| Compound | Symmetry | Case | Functional | Result |
|---|---|---|---|---|
| CdK₄Br₆ | R3̄c | neutral K self-interstitial, periodic cell with 44 atoms | DSH | theoretical widest gap near the Fermi level 3.788 eV; theoretical gap between filled and empty levels 2.261 eV; net spin moment of the cell 1 μB; largest spin moment on one atom 0.363 μB |
| HgGe₂S₂ (112̄0) | R3̄m | thickness t = 3.6 Å | HSE06 | theoretical smallest direct gap 0.836 eV |